Calculated properties

Q: What does r2SCAN meta-GGA give for Cd1 Ga4 P4 Se1 (space group R3m) (cell parameters taken from CdAl4P4Se)?
A: The mean distance to the closest neighbouring atom is 2.396 Å and the mean distance between the gallium site and the 4 closest atoms is 2.387 Å.